DFT results

SrScZn$_4$ (P6/mmm)
functional: r2SCAN meta-GGA
mean Bader charge (Sr): 1.39 e
mean Bader charge (Sc): 1.50 e
mean Bader charge (Zn): -0.72 e

CsKNa$_2$Li$_{12}$Si$_4$O$_{16}$ (I4/m)
functional: r2SCAN meta-GGA
mean Bader charge (Cs): 0.84 e
mean Bader charge (K): 0.82 e
mean Bader charge (Na): 0.88 e
mean Bader charge (Li): 0.89 e
mean Bader charge (Si): 3.29 e
mean Bader charge (O): -1.71 e

C13H10ClNO (P-1)
functional: r2SCAN+rVV10
mean Bader charge (C): 0.13 e
mean Bader charge (H): 0.12 e
mean Bader charge (O): -1.24 e
mean Bader charge (N): -1.32 e
mean Bader charge (Cl): -0.27 e

strontium germanate (P2$_1$/c)
functional: r2SCAN meta-GGA
mean Bader charge (Sr): 1.66 e
mean Bader charge (Ge): 2.38 e
mean Bader charge (O): -1.35 e

CuNiSe$_4$ (P2$_1$/c)
functional: r2SCAN meta-GGA
mean Bader charge (Cu): 0.53 e
mean Bader charge (Ni): 0.61 e
mean Bader charge (Se): -0.29 e

CoInTeO$_6$ (P312)
functional: r2SCAN+U
mean Bader charge (Co): 1.55 e
mean Bader charge (In): 2.08 e
mean Bader charge (Te): 3.44 e
mean Bader charge (O): -1.18 e

PdCuAg4 (C2/m)
functional: r2SCAN meta-GGA
mean Bader charge (Pd): -0.26 e
mean Bader charge (Cu): 0.17 e
mean Bader charge (Ag): 0.02 e

Si2ON2 (Cmc21)
functional: r2SCAN meta-GGA
mean Bader charge (Si): 3.25 e
mean Bader charge (O): -1.70 e
mean Bader charge (N): -2.41 e

Mn$_2$FeSi (I4/mmm)
functional: r2SCAN meta-GGA
mean Bader charge (Mn): 0.30 e
mean Bader charge (Fe): -0.24 e
mean Bader charge (Si): -0.36 e

Hf$_2$ZrNiPd$_3$As$_4$ (Pm)
functional: r2SCAN meta-GGA
mean Bader charge (Hf): 1.74 e
mean Bader charge (Zr): 1.66 e
mean Bader charge (Ni): -0.14 e
mean Bader charge (Pd): -0.53 e
mean Bader charge (As): -0.86 e

La$_2$ScZrP$_4$ (P2/m)
functional: r2SCAN meta-GGA
mean Bader charge (La): 1.62 e
mean Bader charge (Sc): 1.72 e
mean Bader charge (Zr): 1.87 e
mean Bader charge (P): -1.70 e

CaLa$_2$YSb$_4$ (P2/m)
functional: r2SCAN+rVV10
mean Bader charge (Ca): 1.40 e
mean Bader charge (La): 1.58 e
mean Bader charge (Y): 1.75 e
mean Bader charge (Sb): -1.58 e

Ba$_2$PdAu (P4/mmm)
functional: r2SCAN meta-GGA
mean Bader charge (Ba): 1.20 e
mean Bader charge (Pd): -1.23 e
mean Bader charge (Au): -1.16 e

Ba2Zn2Al (C2/m)
functional: r2SCAN meta-GGA
mean Bader charge (Ba): 1.07 e
mean Bader charge (Zn): -1.03 e
mean Bader charge (Al): -0.09 e

CsNaPtSb$_2$ (Cmcm)
functional: r2SCAN+rVV10
mean Bader charge (Cs): 0.69 e
mean Bader charge (Na): 0.83 e
mean Bader charge (Pt): -0.89 e
mean Bader charge (Sb): -0.32 e

Cu2Ti3V(PO4)6 (P1)
functional: r2SCAN+U
mean Bader charge (Cu): 1.06 e
mean Bader charge (Ti): 2.51 e
mean Bader charge (V): 2.13 e
mean Bader charge (P): 3.91 e
mean Bader charge (O): -1.47 e